{"formula": "regular near-interface C-C bond in SiO₂/polar-face 4H-SiC (model 4)", "case": "1.1 Å into the 4H-SiC from interface 1, the Si face, (0001), of 4H-SiC against SiO2, total charge 0, reaction: C-C + H2 → C-H + H-C", "xc": "r2SCAN", "remark": "one path at one site in one model; only H's modes are counted; not checked against measurements", "ZPE correction to the forward barrier (H) [eV]": 0.020, "ΔE_ZPE‡ (forward, D) [eV]": 0.014, "ZPVE correction to the reverse reaction barrier with H [eV]": -0.225, "zero-point correction to the reverse barrier with deuterium [eV]": -0.159, "ΔZPE of reaction for H [eV]": 0.244, "zero-point energy correction to the reaction energy, with deuterium [eV]": 0.173}
{"formula": "oxygen vacancy near the interface of (0001)-oriented GaN with Al₂O₃", "case": "2.7 Å into the amorphous Al2O3 from interface 1, the Ga face, (0001), of GaN against Al2O3, total charge 0, reaction: the O vacancy + H2 → 2 H on its cations", "xc": "r2SCAN", "remark": "one path at one site in one model; the reactants have a lower arrangement; only H's modes are counted, with one too many at the saddle; not checked against measurements", "ZPE correction to the forward barrier (H) [eV]": -0.048, "ΔE_ZPE‡ (forward, D) [eV]": -0.034, "ZPVE correction to the reverse reaction barrier with H [eV]": -0.081, "zero-point correction to the reverse barrier with deuterium [eV]": -0.057, "ΔZPE of reaction for H [eV]": 0.033, "zero-point energy correction to the reaction energy, with deuterium [eV]": 0.023}